First-principles data

When the (11-20) surface of Zr2AlC (space group R-3m) (4.9 Å film) is calculated with LDA, the density of states within about 0.2 eV of the Fermi level is 0.799 states/eV per atom.
When orthorhombic AuSnSb₂ (space group Cmmm) is calculated with r²SCAN, the density of states within about 0.2 eV of the Fermi level is 0.435 states/eV per atom and the mean Fermi velocity is 9.659 10⁵ m/s.
We ran HSE06 on orthorhombic IrB (100) (space group Pnma) (slab thickness = 11.5 Å) and found that its density of states within about 0.2 eV of the Fermi level is 0.084 states/eV per atom.
We ran GGA-PBEsol on the (10-10) surface of NbMo2 (space group P-3m1) (3.9 Å film) (remark: doubtful) and found that its density of states within about 0.2 eV of the Fermi level is 1.030 states/eV per atom.
When monoclinic TiVS₃ (space group P2₁/m) is calculated with WC, the density of states within about 0.2 eV of the Fermi level is 0.583 states/eV per atom.
We ran HSE06 on the (10-10) surface of Ru2Ir2CuAl3 (space group R-3m) (3.6 Å film) and found that its density of states within about 0.2 eV of the Fermi level is 0.482 states/eV per atom.
We ran GGA-PBEsol on the (101) surface of Hf4NiSn (space group P4/mcc) (6.3 Å film) and found that its density of states within about 0.2 eV of the Fermi level is 1.088 states/eV per atom.
When orthorhombic MgYAl₄ (100) (space group Immm) (slab thickness = 4.5 Å) is calculated with MS-B86bl, the density of states within about 0.2 eV of the Fermi level is 0.608 states/eV per atom.
We ran GGA-PBEsol on the (110) surface of MgRuCoSi (space group F-43m) (8.2 Å film) and found that its density of states within about 0.2 eV of the Fermi level is 1.025 states/eV per atom.
When the (100) surface of LaRh2P2 (space group P4/nmm) (10.4 Å film) is calculated with vdW-DF3-opt2, the density of states within about 0.2 eV of the Fermi level is 0.439 states/eV per atom.
We ran LDA on monoclinic SrCa₄Au₂ (100) (space group P2₁/m) (slab thickness = 7.6 Å) and found that its density of states within about 0.2 eV of the Fermi level is 0.806 states/eV per atom.
When tetragonal HfMo₂Ga₂ (100) (space group P4/mbm) (slab thickness = 10.3 Å) is calculated with GGA-PBEsol, the density of states within about 0.2 eV of the Fermi level is 0.721 states/eV per atom.
When monoclinic Sc₅S₂ (001) (space group C2/c) (slab thickness = 15.5 Å) is calculated with HSE12s, the density of states within about 0.2 eV of the Fermi level is 0.763 states/eV per atom.
When a (001) film of TaNb₁₁ (≈15 Å thick, Nb → W substitution at the outermost Nb sites) is calculated with HSEsol, the density of states within about 0.2 eV of the Fermi level is 1.017 states/eV per atom.
When IrPt (space group R-3m) is calculated with MGGAC, the density of states within about 0.2 eV of the Fermi level is 1.188 states/eV per atom and the mean Fermi velocity is 4.599 10⁵ m/s.
We ran r²SCAN on V9Mo (space group C2/m) and found that its density of states within about 0.2 eV of the Fermi level is 1.507 states/eV per atom.
We ran HSE03 on hexagonal YCuPb (101̄0) (space group P6₃mc) (slab thickness = 11.8 Å) and found that its density of states within about 0.2 eV of the Fermi level is 0.385 states/eV per atom.
When tetragonal CaTi₂Ir₂ (space group I4/mmm) is calculated with GGA-PBEsol, the density of states within about 0.2 eV of the Fermi level is 0.809 states/eV per atom, the shear modulus (Hill average) is 35.86 GPa, the Young's modulus (Hill average) is 99.01 GPa, the elastic constant C11 is 162.4 GPa, the elastic constant C12 is 128.5 GPa and the elastic constant C13 is 112.1 GPa.
We ran HISS on rhombohedral Sn₄SbP₂ (112̄0) (space group R3̄m) (slab thickness = 10.2 Å) and found that its density of states within about 0.2 eV of the Fermi level is 0.243 states/eV per atom.
When orthorhombic Ca₃Mg₂Ga (010) (space group Cmmm) (slab thickness = 16.1 Å) is calculated with r2SCAN+SOC, the density of states within about 0.2 eV of the Fermi level is 0.635 states/eV per atom.
When trigonal Ba₆Pd₂Zn (112̄0) (space group P3̄1m) (slab thickness = 15.7 Å) is calculated with r²SCAN, the density of states within about 0.2 eV of the Fermi level is 0.686 states/eV per atom.
We ran r²SCAN on cubic VWMoRu (110) (space group F4̄3m) (slab thickness = 10.8 Å) and found that its density of states within about 0.2 eV of the Fermi level is 0.815 states/eV per atom.
When a (001) film of AuAg4 (about 10 Å thick ({100} on the underlying cubic axes), with Pd for the outermost Ag) is calculated with GGA-PBEsol, the density of states within about 0.2 eV of the Fermi level is 0.563 states/eV per atom.
We ran r2SCAN+rVV10 on orthorhombic VNi₅ (100) (space group Cmmm) (slab thickness = 3.5 Å) and found that its density of states within about 0.2 eV of the Fermi level is 1.281 states/eV per atom.
When tetragonal TaNbC₂ (001) (space group I4₁/amd) (slab thickness = 11.1 Å) is calculated with PBEsol+SOC, the density of states within about 0.2 eV of the Fermi level is 0.363 states/eV per atom.
When tetragonal Ti₂Mo₂Ru (110) (space group I4/mmm) (slab thickness = 8.7 Å) is calculated with rMS-RPBEl, the density of states within about 0.2 eV of the Fermi level is 0.723 states/eV per atom.
When tetragonal BaZn₂AlGe (100) (space group I4mm) (slab thickness = 8.9 Å) is calculated with HSE06, the density of states within about 0.2 eV of the Fermi level is 0.409 states/eV per atom.
We ran GGA-PBEsol on cubic HfZrRuCo (110) (space group F4̄3m) (slab thickness = 4.5 Å) and found that its density of states within about 0.2 eV of the Fermi level is 0.816 states/eV per atom and its largest spin moment on one atom is 0.000 μB.
We ran r²SCAN on monoclinic La₂NiAu₂ (010) (space group C2/m) (slab thickness = 6.0 Å) and found that its density of states within about 0.2 eV of the Fermi level is 0.757 states/eV per atom.
We ran WC on monoclinic Mo₂ReSe₆ (space group Cm) and found that its density of states within about 0.2 eV of the Fermi level is 0.470 states/eV per atom.
We ran LDA on the (111) surface of Ti3Ga (space group Pm-3m) (9.2 Å film) and found that its density of states within about 0.2 eV of the Fermi level is 1.567 states/eV per atom.
We ran r2SCAN+SOC on monoclinic Ta₄In (space group C2/m) and found that its density of states within about 0.2 eV of the Fermi level is 0.880 states/eV per atom.